crystal  space group  case  method  remark  result
monoclinic SnGe2SiO8  C2/m, monoclinic  -  PET-OMAD-S (machine-learned potential)  -  volume per atom 9.6 Å^3/atom
orthorhombic Na4InI5  Immm, orthorhombic  -  PBEsol  doubtful  conduction-band effective mass 0.33 m0
rhombohedral Na2PbSnCl6  R3, rhombohedral  -  r2SCAN+rVV10  doubtful  conduction-band effective mass 1.60 m0
cubic Fr2KYBr6  Fm-3m, cubic  -  MS1  doubtful  conduction-band effective mass 0.86 m0
Ba4MnZn3Ge4  I-42m  -  PBEsol+SOC  -  magnetic moment per atom 0.37 Bohr magnetons per atom
orthorhombic In2Ga3P2As3  Imm2, orthorhombic  -  HSE06  -  theoretical min. direct gap 1.097 eV
tetragonal SnGe3S8  P-4, tetragonal  fixed SnGe3Se8 cell  PBEsol  -  theoretical min. direct gap 2.210 eV
rhombohedral Ga2Y3N5  R3m, rhombohedral  -  PBEsol  -  harmonic average of the effective mass of holes over crystal directions 4.164 m0